Computed values

a stack of α-In2Se3-type In2S3 (fourfold side down), α-In2Se3-type In2S3 (fourfold side down) and α-In2Se3-type In2S3 (fourfold side up) (bottom to top) in AbBcA BaAcB AcBbA stacking, sites lettered from the bottom, anions in capitals | r²SCAN+rVV10 (remark: not checked against measurements) | cell parameter a (kept at the isolated-layer value) 3.868 angstrom | magnitude of the electrostatic potential step across a lone α-In2Se3-type In2S3 layer on this lattice 1.64 V